DFT results

When O interstitial in amorphous In-Ga-Zn-O (In:Ga:Zn = 1:4:1) (site giving a peroxo group in the 0 state, bound through one O to two In at 2.19 and 2.19 Å and through the other to Ga at 1.87 Å and In at 2.27 Å) is calculated with HISS (remark: a learned potential made the glass; not checked against measurements, and a related check on crystals missed; one site in one model; includes a lasting rearrangement of the glass), the (0/2-) thermodynamic transition level below the conduction band edge is 1.77 eV and the (0/2-) thermodynamic transition level above the valence band edge is 1.98 eV. We ran DD-PBE0 on V_O in a-InGaZnO₄ (168-atom supercell, sample 8) (remark: a learned potential made the glass; not checked against measurements; corrected for the glass's own relaxation) and found that its +2/0 transition level depth below the conduction band edge, from the global-minimum site of each charge state is 0.30 eV. When interstitial O₂ in amorphous In-Ga-O (In:Ga = 1:2) (site: beside a void, form at q = 0: triplet O₂, metal bonds: none on either O) is calculated with DFT (r2SCAN) (remark: a learned potential made the glass; not checked against measurements, and a related check on crystals missed; one site in one model; includes a lasting rearrangement of the glass), the (0/2-) thermodynamic transition level below the conduction band edge is 0.31 eV and the (-/2-) thermodynamic transition level below the conduction band edge is 0.31 eV. We ran DD-PBE0 on a substitutional nitrogen impurity (N_O) in an amorphous oxide of Ga and Zn in the atomic ratio 2:1 (host O site with Ga/Zn/Zn/Ga neighbours originally at 1.94/1.97/1.98/2.13 Å) (remark: a learned potential made the glass; not checked against measurements, and a related check on crystals missed; a single hole may be bound too weakly; one site in one model) and found that its (+/0) thermodynamic transition level below the conduction band edge is 2.35 eV, its (0/-) thermodynamic transition level below the conduction band edge is 2.65 eV, its (+/0) thermodynamic transition level above the valence band edge is 2.08 eV and its (0/-) thermodynamic transition level above the valence band edge is 1.78 eV. When H interstitial in amorphous In-Ga-Zn-O (In:Ga:Zn = 2:1:1) (averaged over samples) is calculated with DD-PBE0 (remark: a learned potential made the glass; not checked against measurements; some of its traps are shallow in r2SCAN, and may ionise in a larger cell), the +1/-1 transition level depth below the conduction band edge, from the global-minimum site of each charge state is -0.32 eV. We ran DD-PBE0 on a substitutional chlorine impurity (Cl_O) in amorphous In-Ga-Zn-O of composition In:Ga:Zn = 5:1:6 (O site originally coordinated by four Zn atoms at 1.91, 1.93, 1.94 and 1.98 Å) (remark: a learned potential made the glass; not checked against measurements; one site in one model) and found that its (+/-) thermodynamic transition level below the conduction band edge is -0.25 eV. We ran HSE06 (relaxed in HSE06) on a substitutional nitrogen impurity (N_O) in an amorphous oxide of Ga and Zn in the atomic ratio 5:1 (O site, originally CN = 3 with r(O–Ga) = 1.81, 1.87, 1.96 Å) (remark: a learned potential made the glass; not checked against measurements, and a related check on crystals missed; one site in one model) and found that its (+/0) thermodynamic transition level below the conduction band edge is 1.65 eV, its (0/-) thermodynamic transition level below the conduction band edge is 1.67 eV, its (+/-) thermodynamic transition level above the valence band edge is 1.68 eV, its (+/0) thermodynamic transition level above the valence band edge is 1.70 eV and its (0/-) thermodynamic transition level above the valence band edge is 1.67 eV. When a substitutional nitrogen impurity (N_O) in amorphous In-Ga-Zn-O of composition In:Ga:Zn = 10:1:1 (in place of an O atom that had two Ga neighbors at 1.84 and 1.86 Å and one Zn neighbor at 1.94 Å) is calculated with hybrid DFT (HSE06) (remark: a learned potential made the glass; not checked against measurements, and a related check on crystals missed; the RPA puts such levels lower in energy; one site in one model; includes a lasting rearrangement of the glass), the (+/-) thermodynamic transition level below the conduction band edge is -0.01 eV. We ran hybrid DFT (HSE06) on an interstitial O₂ molecule in 3:2:1 amorphous In-Ga-Zn oxide (ratio In:Ga:Zn) (averaged over void-adjacent sites) (remark: a learned potential made the glass; not checked against measurements, and a related check on crystals missed) and found that its (0/2-) thermodynamic transition level below the conduction band edge is 0.45 eV, its (0/-) thermodynamic transition level below the conduction band edge is 0.59 eV and its (-/2-) thermodynamic transition level below the conduction band edge is 0.34 eV. We ran DD-PBE0 on Cl on O's site in amorphous In-Ga oxide (In:Ga = 1:1) (at an O site originally bonded to Ga at 1.84 Å, Ga at 1.86 Å, In at 2.08 Å) (remark: a learned potential made the glass; not checked against measurements; one site in one model; the ion has left its site, so it's more like an interstitial near a neutral vacancy; includes a lasting rearrangement of the glass) and found that its (+/-) thermodynamic transition level below the conduction band edge is -0.72 eV. When a substitutional fluorine impurity (F_O) in amorphous In-Ga-Zn-O of composition In:Ga:Zn = 3:1:1 (O site originally coordinated by two Zn at 2.00 and 2.06 Å and two In at 2.12 and 2.21 Å) is calculated with HSE06 (relaxed in HSE06) (remark: a learned potential made the glass; not checked against measurements; one site in one model), the (+/-) thermodynamic transition level below the conduction band edge is -0.77 eV. We ran HISS on missing oxygen atom in amorphous In-Zn oxide with an In-to-Zn atomic ratio of 1:5 (150-atom supercell, sample 4) (remark: a learned potential made the glass; not checked against measurements; corrected for the glass's own relaxation) and found that its +2/0 transition level depth below the conduction band edge, from the global-minimum site of each charge state is -0.23 eV. We ran hybrid DFT (HSE06) on a substitutional nitrogen impurity (N_O) in amorphous In-Ga-Zn-O of composition In:Ga:Zn = 5:1:3 (O site originally coordinated by Zn (2.10 Å) and three In (2.10, 2.12 and 2.33 Å)) (remark: a learned potential made the glass; not checked against measurements, and a related check on crystals missed; the RPA puts such levels lower in energy; one site in one model) and found that its (+/-) thermodynamic transition level below the conduction band edge is 0.96 eV. When interstitial oxygen in amorphous indium gallium oxide (In:Ga = 3:1) (O_a–O_b peroxo species when q = 0, r(O_a–Ga) = 2.04 Å, r(O_a–In) = 2.14 Å, r(O_b–In) = 2.16, 2.32, 2.40 Å) is calculated with DD-PBE0 (remark: a learned potential made the glass; not checked against measurements, and a related check on crystals missed; a single hole may be bound too weakly; one site in one model), the (0/-) thermodynamic transition level below the conduction band edge is 0.25 eV, the (-/2-) thermodynamic transition level below the conduction band edge is 1.32 eV, the (0/-) thermodynamic transition level above the valence band edge is 2.78 eV and the (-/2-) thermodynamic transition level above the valence band edge is 1.71 eV. We ran DFT (r2SCAN) on interstitial hydrogen in amorphous indium zinc oxide (In:Zn = 1:1) (162-atom supercell, sample 1) (remark: a learned potential made the glass; not checked against measurements; the RPA puts such levels lower in energy; the trap may ionise in a larger cell) and found that its +1/-1 transition level depth below the conduction band edge, from the global-minimum site of each charge state is -0.57 eV. When interstitial O₂ in amorphous In-Ga-O (In:Ga = 1:5) (at the edge of a void, where it stays an S = 1 O₂ molecule at net charge 0, one O with no metal neighbor and the other attached to Ga at 2.34 Å) is calculated with hybrid DFT (HSE06) (remark: a learned potential made the glass; not checked against measurements, and a related check on crystals missed; one site in one model), the (0/2-) thermodynamic transition level below the conduction band edge is 1.07 eV, the (0/-) thermodynamic transition level below the conduction band edge is 1.44 eV and the (-/2-) thermodynamic transition level below the conduction band edge is 0.70 eV. When an O vacancy holding two H in amorphous Ga-Zn oxide (Ga:Zn = 1:2) (mean over sites) is calculated with hybrid DFT (HSE06) (remark: a learned potential made the glass; not checked against measurements; the RPA puts such levels lower in energy), the (2+/0) thermodynamic transition level below the conduction band edge is 0.05 eV and the thermodynamic transition level ε(+2/0) measured downwards from the CBM, after any downhill hop in each charge state is 0.10 eV.